rhombohedral Cd5SSe2Te2 in #160 by PW91 (remark: doubtful: it includes the strain energy of another functional's geometry) => energy of formation -0.5 eV/atom